r²SCAN gives tetragonal Er<sub>2</sub>Os<sub>3</sub>Ga<sub>10</sub> in P4/mbm an absorption of a small sphere in water (400 to 700 nm) of 8.6 μm²/μm³ and an absorption of a small sphere in water (700 to 1350 nm) of 4.0 μm²/μm³.

r²SCAN predicts that triclinic Pd<sub>2</sub>Pt<sub>5</sub>P<sub>2</sub> in P-1 has an energy of formation of -0.30 eV per atom.

HSE predicts that monoclinic C<sub>8</sub>H<sub>4</sub>Cl<sub>2</sub>S<sub>8</sub> in C2/m has a calculated band gap of 0.10 eV.

HSE predicts that cubic K<sub>2</sub>NaGdCl<sub>6</sub> in Fm-3m has a calculated band gap of 6.19 eV.